Compound	Symmetry	Theory	Result
strontium silver antimonide (SrAg2Sb2)	P4/nmm	r2SCAN+rVV10	Ag–Sb nearest-neighbor distance 2.67 Å; Sr–Sb nearest-neighbor distance 3.50 Å
FeNi2P	Pnma	r²SCAN	Ni–P nearest-neighbor distance 2.21 Å; Fe–P nearest-neighbor distance 2.37 Å
RbNpH2Br8	P-1	r2SCAN+rVV10	H–Br nearest-neighbor distance 1.44 Å; Np–Br nearest-neighbor distance 2.66 Å; Rb–Br nearest-neighbor distance 3.38 Å
Cs2CaMnI6	P-3m1	r2SCAN+U+rVV10	Mn–I nearest-neighbor distance 2.93 Å; Ca–I nearest-neighbor distance 3.07 Å; Cs–I nearest-neighbor distance 4.13 Å
Sc-Cu-Sn compound ScCu9Sn2	R-3m	r²SCAN	NN Cu–Cu separation 2.46 Å; Cu–Sn nearest-neighbor distance 2.81 Å; Sc–Cu nearest-neighbor distance 2.86 Å
FeIr4Zn2Sn	P4/mmm	r²SCAN	Fe–Ir nearest-neighbor distance 2.62 Å; Ir–Zn nearest-neighbor distance 2.62 Å; Ir–Sn nearest-neighbor distance 2.68 Å
calcium manganese nitride (Ca8Mn3N8)	C2/m	r²SCAN	Mn–N nearest-neighbor distance 1.71 Å; Ca–N nearest-neighbor distance 2.37 Å
Ca3SbP	C2/m	r2SCAN+rVV10	Ca–P nearest-neighbor distance 2.86 Å; Ca–Sb nearest-neighbor distance 3.11 Å
CsKPo	P4/nmm	r2SCAN+rVV10	K–Po nearest-neighbor distance 3.54 Å; Cs–Po nearest-neighbor distance 3.86 Å
lanthanum palladium gallium antimonide (La2Pd4GaSb3)	P-4m2	r²SCAN	Pd–Ga nearest-neighbor distance 2.61 Å; Pd–Sb nearest-neighbor distance 2.61 Å; La–Sb nearest-neighbor distance 3.43 Å
Cs2LiUCl6	Fm-3m	r2SCAN+U	Li–Cl nearest-neighbor distance 2.60 Å; U–Cl nearest-neighbor distance 2.75 Å; Cs–Cl nearest-neighbor distance 3.78 Å
TbDyO2Se	P3m1	r²SCAN	Dy–O nearest-neighbor distance 2.27 Å; Tb–O nearest-neighbor distance 2.28 Å; Dy–Se nearest-neighbor distance 2.97 Å
Hf2Pd3Zn	P4mm	r²SCAN	Hf–Pd nearest-neighbor distance 2.72 Å; Pd–Zn nearest-neighbor distance 2.73 Å
Mn-Ni-Ir compound Mn3NiIr12	P4/mmm	r²SCAN	NN Ir–Ir separation 2.68 Å; Mn–Ir nearest-neighbor distance 2.68 Å; Ni–Ir nearest-neighbor distance 2.68 Å
sodium lead iron oxide (NaPbFeO4)	Pmc21	r2SCAN+U	Fe–O nearest-neighbor distance 1.99 Å; Pb–O nearest-neighbor distance 2.16 Å; Na–O nearest-neighbor distance 2.43 Å
silver copper plutonium oxide (AgCuPu2O8)	P-1	r2SCAN+U	Pu–O nearest-neighbor distance 1.87 Å; Cu–O nearest-neighbor distance 1.92 Å; Ag–O nearest-neighbor distance 2.03 Å
Cs2ZnO2	P21/c	r²SCAN	Zn–O nearest-neighbor distance 1.84 Å; Cs–O nearest-neighbor distance 2.88 Å
calcium bismuth gallium oxide (Ca2BiGaO6)	P21/c	r²SCAN	Ga–O nearest-neighbor distance 2.00 Å; Bi–O nearest-neighbor distance 2.10 Å; Ca–O nearest-neighbor distance 2.33 Å
La-Au-Zn compound La2Au2Zn3	C2/m	r²SCAN	NN Zn–Zn separation 2.55 Å; Au–Zn nearest-neighbor distance 2.74 Å; La–Au nearest-neighbor distance 3.07 Å
V3Si2O5(OH)4	P31m	r2SCAN+U+rVV10	H–O nearest-neighbor distance 0.96 Å; Si–O nearest-neighbor distance 1.60 Å; V–O nearest-neighbor distance 2.09 Å
CuFe2I6Br2	P-1	r2SCAN+U+rVV10	Fe–Br nearest-neighbor distance 2.29 Å; Fe–I nearest-neighbor distance 2.53 Å; Cu–I nearest-neighbor distance 2.66 Å
ZrTi5	Cmmm	r²SCAN	NN Ti–Ti separation 2.86 Å; Zr–Ti nearest-neighbor distance 2.94 Å
Mg-Cu-Ag compound Mg2CuAg	P4/mmm	r²SCAN	Mg–Ag nearest-neighbor distance 2.79 Å; Mg–Cu nearest-neighbor distance 2.79 Å
NiAs2O6	P-31m	r2SCAN+U	As–O nearest-neighbor distance 1.83 Å; Ni–O nearest-neighbor distance 2.11 Å
Nb-Ni-Ru-Zn compound NbNiRuZn	F-43m	r²SCAN	Nb–Ni nearest-neighbor distance 2.62 Å; Nb–Ru nearest-neighbor distance 2.62 Å; Ni–Zn nearest-neighbor distance 2.62 Å
Ba-Pt-Ga-Al compound Ba2PtGaAl2	P4mm	r²SCAN	Pt–Al nearest-neighbor distance 2.52 Å; Ga–Al nearest-neighbor distance 2.71 Å; Ba–Ga nearest-neighbor distance 3.33 Å; Ba–Pt nearest-neighbor distance 3.45 Å
Ca5MnP4	Cm	r²SCAN	Mn–P nearest-neighbor distance 2.50 Å; Ca–P nearest-neighbor distance 2.66 Å
Ni-Ga-Al compound Ni3Ga2Al2	R-3m	r²SCAN	Ni–Ga nearest-neighbor distance 2.41 Å; Ni–Al nearest-neighbor distance 2.42 Å
KCdIrCl6	P312	r2SCAN+rVV10	Ir–Cl nearest-neighbor distance 2.35 Å; Cd–Cl nearest-neighbor distance 2.63 Å; K–Cl nearest-neighbor distance 3.07 Å
Y5Sn11	Immm	r²SCAN	NN Sn–Sn separation 2.96 Å; Y–Sn nearest-neighbor distance 3.10 Å
Mg-Zn-Ga compound Mg4Zn3Ga4	P2/m	r²SCAN	Zn–Ga nearest-neighbor distance 2.48 Å; Mg–Ga nearest-neighbor distance 2.89 Å; Mg–Zn nearest-neighbor distance 2.89 Å
Ru-Pd-Ga compound Ru3PdGa4	Pmmm	r²SCAN	Ru–Ga nearest-neighbor distance 2.55 Å; Pd–Ga nearest-neighbor distance 2.60 Å